We ran rev-vdW-DF2//r2SCAN+rVV10 on the reaction 1/2 H2(g) → H(surface) on ruthenium (0001) surface, bare before adsorption, with 15.9 × 10¹⁴ H atoms/cm² adsorbed (surface unit cell of 0.76 nm²) (remark: r2SCAN+rVV10 missed its lab check) and found that its integral reaction energy at this coverage, averaged from zero coverage is -0.55 eV and its avg. reaction energy, initial coverage 11.9 nm⁻², final coverage as stated is -0.51 eV.
We ran HSE06 on r2SCAN geometries on an In atom (neighbours O at 2.07, 2.09, 2.19, 2.20 and 2.21 Å; nearest metal In at 3.23 Å; 2.36 Å from the defect) at an O vacancy (charge +2; the missing O was bonded to 1 In, 2 Ga and 1 Zn; nearest metals Ga at 2.3 Å, In at 2.4 Å, Ga at 2.5 Å, Ga at 2.8 Å and Zn at 2.9 Å) in InGaZnO4 in the amorphous phase (remark: such values missed their lab check, which had only other elements; a learned potential made the glass) and found that its ¹¹⁵In nuclear quadrupole coupling constant (C_Q) is 313 MHz and its quadrupolar asymmetry is 0.21.